Computed values

At the PET-OMat-S (machine-learned potential) level, LaGaAl (Amm2) shows an atomic volume of 24.7 Å^3/atom.